Calculated properties

Rb2NaMoCl6(110) surface (#225)
functional: r2SCAN+U+rVV10
surface energy: 0.33 J/m2

As4Se3(011) surface (#62)
functional: r2SCAN+rVV10
surface energy: 0.15 J/m2

BaNd2S4(100) surface (#62)
functional: r²SCAN
surface energy: 0.59 J/m2

PmAu5(111) surface (#216)
functional: r²SCAN
surface energy: 0.94 J/m2

Zr5Sn3N(21-32) surface (#193)
functional: r²SCAN
surface energy: 1.63 J/m2

CsCl-type GdZn(110) surface
functional: r²SCAN
surface energy: 1.06 J/m2

LuGaN2(100) surface (#33)
functional: r²SCAN
surface energy: 1.48 J/m2

LiMgPtAl(111) surface (#216)
functional: GGA-PBEsol
surface energy: 1.06 J/m2